Calculated properties

zinc telluride, I_Te defect by r2SCAN+rVV10 → Bader charge of the I atom (defect charge +1) -0.45 e, Bader charge of the I atom (defect charge -1) -0.48 e